r2SCAN run on Hf (P6_3/mmc, no. 194), migration of the Ag interstitial finished: magnetic moment of the silver atom in the minimum-energy configuration = 0 μB, relaxation volume in the lowest-energy state = 22.9 Å3, minimum Ag-Hf distance in the ground state = 2.49 Å